Task: estimate the r²SCAN+rVV10 result for a parallel bilayer of MoSi2N4 sliding from AbBcBbA BcCaCcB to AbBcBbA CaAbAaC stacking (at -4% biaxial strain, sites lettered from the bottom, anions in capitals) (remark: not checked against measurements).
Answer: peak interlayer shear stress 430 MPa, 2D elastic constant C11 of one layer 725.1 N/m and 2D elastic constant C12 of one layer 249.2 N/m